{"formula": "MgZnTe2", "sg": "P-4m2", "xc": "DFT (PBEsol)", "theoretical band gap [eV]": 1.54}
{"formula": "Al2BAs3", "sg": "No. 119", "case": "ε_biax = -1% in the (110) plane", "xc": "PET-MAD-S 1.6 (machine-learned potential)", "mean lattice thermal conductivity at 300 K [W/(m K)]": 61.11, "lattice thermal conductivity across the c axis at 300 K [W/(m K)]": 69.28, "mean lattice thermal conductivity at 300 K with a single isotope of each element [W/(m K)]": 61.69}
{"formula": "Sn3STe2", "sg": "No. 164", "xc": "DFT (PBEsol)", "lowest optical phonon at the zone centre (negative if imaginary) [cm⁻¹]": 11.32}
{"formula": "RuIr", "sg": "P-6m2", "case": "on the lattice of LiIr", "xc": "DFT-LDA", "remark": "doubtful", "mean Fermi velocity [10⁵ m/s]": 6.061}
{"formula": "SrSn2Si2", "sg": "P-3m1", "case": "on the lattice of SrAl2Si2", "xc": "DFT (PBEsol)", "mean distance to the nearest neighbour [Å]": 2.640, "mean distance from the Sn site to its 4 nearest neighbours [Å]": 2.622}
{"formula": "GaScN2", "sg": "No. 156", "case": "using the GaAlN2 cell parameters", "xc": "rSCAN", "theoretical band gap [eV]": 3.34}
{"formula": "YScInN3", "sg": "P3m1", "xc": "mBJ", "mean electron mass [m_e]": 0.58}
{"formula": "ZrTi2N3", "sg": "No. 139", "xc": "DFT (PBEsol)", "phonon-limited resistivity at 300 K [μΩ cm]": 25.7}
{"formula": "rock-salt PbSe", "case": "ε_biax = +1.5% in the (001) plane", "xc": "DFT (PBE)", "mean electron mass [m_e]": 0.12, "experiment": "unstrained PbSe (NaCl type, Fm-3m): electron mass 0.3 m_e (300 K, density-of-states)"}
{"formula": "TiSiC2", "sg": "P3m1", "case": "+1% uniaxial strain along [0001]", "xc": "DFT-LDA", "hole mass (harmonic mean over directions) [m_e]": 0.303, "energy relative to the unstrained cell [meV/atom]": 0.339, "uniaxial stress, positive in tension [GPa]": 1.100}
{"formula": "Sc2AlN3", "sg": "No. 139", "xc": "SevenNet-l3i5+D3(BJ) (machine-learned potential)", "energy of formation [eV/atom]": -1.76}
{"formula": "Ni2AgGe", "sg": "Fm-3m", "xc": "DFT (PBEsol)", "remark": "without LO-TO splitting", "top optical phonon [cm-1]": 227}
{"formula": "Ti2Ag", "sg": "No. 139", "case": "+3% biaxial strain in (001), no Poisson relaxation", "xc": "r2SCAN meta-GGA", "theoretical band gap [eV]": 0.00}
{"formula": "zinc-blende ZnS", "sg": "No. 216", "case": "ε_biax = +2.4% in the (001) plane", "xc": "DFT (PBE)", "energy relative to the unstrained cell [meV/atom]": 5.666, "mean in-plane stress, positive in tension [GPa]": 1.985}
{"formula": "PbTiO3", "sg": "No. 99", "case": "pressurized to 8 GPa", "xc": "DFT (PBEsol)", "elastic constant C13 [GPa]": 125.9, "elastic constant C33 [GPa]": 208.9, "elastic constant C44 [GPa]": 67.70, "Poisson's ratio (Hill average)": 0.307, "longitudinal speed of sound in a polycrystal [km/s]": 5.790, "transverse speed of sound in a polycrystal [km/s]": 3.056, "experiment": "PbTiO3 (P4mm) at ambient pressure: C13 77 GPa (single crystal, Brillouin scattering), C33 105 GPa (single crystal, Brillouin scattering); PbTiO3 (tetragonal perovskite, P4mm) at ambient pressure: Poisson's ratio 0.2; PbTiO3 (tetragonal, P4mm) at ambient pressure: C44 69 GPa"}
{"formula": "B2 MgAg", "sg": "No. 221", "xc": "DFT (PBEsol)", "remark": "without LO-TO splitting", "top optical phonon [cm-1]": 208}